Simulation summary

r2SCAN meta-GGA gives Na4K2Te3 [I4/mmm, no. 139] a density ρ of 2.99 g/cm³, a decomposition energy ΔEd (compound minus competing phases) of 8 meV per atom and an energy of cohesion of 2.60 eV atom⁻¹.

r²SCAN+rVV10 predicts that InPb2Br3Cl2 [I4cm, no. 108] has a density ρ of 5.97 g/cm³, a decomposition energy ΔEd (compound minus competing phases) of 35 meV per atom and an energy of cohesion of 3.10 eV atom⁻¹.

r²SCAN+U predicts that Ni5SbO8 [Immm] has a density ρ of 6.05 g/cm³ and a decomposition energy ΔEd (compound minus competing phases) of 68 meV per atom.

r²SCAN+rVV10 gives U2PbO4Br4 [C2/m, no. 12] a density ρ of 6.42 g/cm³, a decomposition energy ΔEd (compound minus competing phases) of 19 meV per atom and an energy of cohesion of 5.36 eV atom⁻¹.

r²SCAN+rVV10 predicts that HfHgSe2 [P-3m1, no. 164] has a density ρ of 8.46 g/cm³, a decomposition energy ΔEd (compound minus competing phases) of 31 meV per atom and an energy of cohesion of 4.34 eV atom⁻¹.

r2SCAN meta-GGA predicts that SbBO3 [P21/c, no. 14] has a density ρ of 4.33 g/cm³, a decomposition energy ΔEd (compound minus competing phases) of 45 meV per atom and an energy of cohesion of 5.40 eV atom⁻¹.

r²SCAN+rVV10 gives PtCu2Cl6 [R-3, no. 148] a density ρ of 4.72 g/cm³ and an energy of cohesion of 3.19 eV atom⁻¹.

r2SCAN meta-GGA predicts that RuMgF6 [R-3, no. 148] has a density ρ of 3.97 g/cm³, a decomposition energy ΔEd (compound minus competing phases) of -39 meV per atom and an energy of cohesion of 4.34 eV atom⁻¹.

r2SCAN meta-GGA predicts that NaGaO2 (sodium gallate) [Fd-3m, no. 227] has a density ρ of 5.18 g/cm³, a decomposition energy ΔEd (compound minus competing phases) of 58 meV per atom and an energy of cohesion of 4.40 eV atom⁻¹. In the lab, NaGaO2 (β-NaFeO2 type, Pna21) shows a density of 3.91 g/cm³.

r²SCAN+rVV10 predicts that PbZrF6 (lead hexafluorozirconate) [Cmme, no. 67] has a density ρ of 6.19 g/cm³, a decomposition energy ΔEd (compound minus competing phases) of -5 meV per atom and an energy of cohesion of 5.36 eV atom⁻¹. In the lab, PbZrF6 (Cmme) shows a density of 5.9 g/cm³.

r²SCAN+rVV10 predicts that EuSO4 (europium(II) sulfate) [P4/n, no. 85] has a density ρ of 5.55 g/cm³, a decomposition energy ΔEd (compound minus competing phases) of 81 meV per atom and an energy of cohesion of 5.15 eV atom⁻¹. Measurements on EuSO4 (BaSO4 type, Pnma) find a density of 5.409 g/cm³ (X-ray diffraction).

r2SCAN meta-GGA gives Hg4FeSe5 [Cm] a density ρ of 7.40 g/cm³, a decomposition energy ΔEd (compound minus competing phases) of 50 meV per atom, an energy of cohesion of 2.16 eV atom⁻¹ and a total density of states (TDOS) at EF of 0.04 per eV per atom.

r²SCAN+rVV10 predicts that TlBiO2 [P21/m] has a density ρ of 8.97 g/cm³ and an energy of cohesion of 3.72 eV atom⁻¹.

r²SCAN+rVV10 predicts that MoMgBa2O6 [Fm-3m, no. 225] has a density ρ of 6.21 g/cm³, a decomposition energy ΔEd (compound minus competing phases) of -49 meV per atom and an energy of cohesion of 5.90 eV atom⁻¹.

r²SCAN+rVV10 predicts that MnNiAs [P-62m] has a density ρ of 7.74 g/cm³, an energy of cohesion of 4.22 eV atom⁻¹ and a total density of states (TDOS) at EF of 0.385 per eV per atom.

r²SCAN+U+rVV10 gives Ca2Mn2AsBr5 [P-3m1] a density ρ of 3.92 g/cm³ and a decomposition energy ΔEd (compound minus competing phases) of -62 meV per atom.

r2SCAN meta-GGA predicts that Ca3Au4 [R-3] has a density ρ of 9.29 g/cm³, an energy of cohesion of 3.67 eV atom⁻¹ and a total density of states (TDOS) at EF of 0.37 per eV per atom.

r²SCAN+D4 gives C4H8N2S2 [C2/c] a density ρ of 1.63 g/cm³ and a decomposition energy ΔEd (compound minus competing phases) of 287 meV per atom.

r²SCAN+rVV10 predicts that Cs2NaCo(CN)6 (cesium sodium hexacyanocobaltate(III)) [Fm-3m, no. 225] has a density ρ of 2.67 g/cm³, a decomposition energy ΔEd (compound minus competing phases) of 57 meV per atom and an energy of cohesion of 5.41 eV atom⁻¹.

r2SCAN meta-GGA gives Cu3MnO5 [C2/m] a density ρ of 5.82 g/cm³ and an energy of cohesion of 4.29 eV atom⁻¹.

r2SCAN meta-GGA gives Sr2Ta3O9 [P4/mmm] a density ρ of 7.56 g/cm³, a decomposition energy ΔEd (compound minus competing phases) of 28 meV per atom, an energy of cohesion of 7.03 eV atom⁻¹ and a total density of states (TDOS) at EF of 0.22 per eV per atom.

r2SCAN meta-GGA gives Ti3Sr4O10 [I4/mmm, no. 139] a density ρ of 5.06 g/cm³, a decomposition energy ΔEd (compound minus competing phases) of -1 meV per atom and an energy of cohesion of 6.33 eV atom⁻¹.

r²SCAN+rVV10 gives ZrNI [R-3m] a density ρ of 6.10 g/cm³, a decomposition energy ΔEd (compound minus competing phases) of 14 meV per atom and an energy of cohesion of 5.73 eV atom⁻¹. In experiments on ZrNI (FeOCl type, Pmmn), the density is 5.31 g/cm³ (X-ray density, X-ray powder diffraction).

r²SCAN+rVV10 gives RhMnTe [F-43m, no. 216] a density ρ of 8.30 g/cm³, a decomposition energy ΔEd (compound minus competing phases) of 24 meV per atom, an energy of cohesion of 4.37 eV atom⁻¹ and a total density of states (TDOS) at EF of 0.42 per eV per atom.